Simulation summary

r²SCAN, of the electrons alone, at long wavelengths run on NaLiBr2 (space group Pmn2_1, No. 31) finished: real part of the refractive index = 1.588, optical anisotropy Δn = 0.038
r²SCAN, of the electrons alone, at long wavelengths run on K2Na(IO3)3 (space group P3c1, No. 158) finished: real part of the refractive index = 1.793, optical anisotropy Δn = 0.109
r²SCAN, of the electrons alone, at long wavelengths run on Ba(SCN)2 (space group Pmn21) finished: real part of the refractive index = 1.738, optical anisotropy Δn = 0.395
r²SCAN, of the electrons alone, at long wavelengths run on alpha-NaFeO2-type SrHfN2 finished: real part of the refractive index = 2.928, optical anisotropy Δn = 0.150
r²SCAN, of the electrons alone, at long wavelengths run on KNi2Se3 (space group R-3m, No. 166) finished: real part of the refractive index = 3.595, optical anisotropy Δn = 1.820
r²SCAN, of the electrons alone, at long wavelengths run on thallium tetracyanoborate (space group I4_1/a, No. 88) finished: real part of the refractive index = 1.633, optical anisotropy Δn = 0.009
r²SCAN, of the electrons alone, at long wavelengths run on NaLiBi2Te4 (space group R-3m) finished: real part of the refractive index = 3.582, optical anisotropy Δn = 0.957
r²SCAN, of the electrons alone, at long wavelengths run on K2Be2O3 (space group P-1, No. 2) finished: real part of the refractive index = 1.531, optical anisotropy Δn = 0.032
r²SCAN, of the electrons alone, at long wavelengths run on LiRaCl3 (space group Pm-3m) finished: real part of the refractive index = 1.780, optical anisotropy Δn = 0.000
r²SCAN, of the electrons alone, at long wavelengths run on Na3Li4Mg3Cl13 (space group P6_3, No. 173) finished: real part of the refractive index = 1.536, optical anisotropy Δn = 0.006
r²SCAN, of the electrons alone, at long wavelengths run on eulytite (bismuth orthosilicate) finished: real part of the refractive index = 1.982, optical anisotropy Δn = 0.000; vs lab value: refractive index 2.05 (eulytine, at 589 nm)
r²SCAN, of the electrons alone, at long wavelengths run on MgS (space group F-43m) finished: real part of the refractive index = 1.939, optical anisotropy Δn = 0.000; vs lab value: MgS (B1, Fm-3m): refractive index 2.271 (at 589 nm)
r²SCAN, of the electrons alone, at long wavelengths run on calcium orthovanadate (space group C2/m, No. 12) finished: real part of the refractive index = 1.920, optical anisotropy Δn = 0.062; vs lab value: Ca3V2O8 (R3c): refractive index 1.89 (single crystal)
r²SCAN, of the electrons alone, at long wavelengths run on wolframite-type zinc tungstate finished: real part of the refractive index = 2.215, optical anisotropy Δn = 0.160; vs lab value: refractive index 2.2
r²SCAN, of the electrons alone, at long wavelengths run on MgSn(BO3)2 (space group R-3, No. 148) finished: real part of the refractive index = 1.781, optical anisotropy Δn = 0.123
r²SCAN, of the electrons alone, at long wavelengths run on MgUB2O7 (space group Pbcm) finished: real part of the refractive index = 1.739, optical anisotropy Δn = 0.148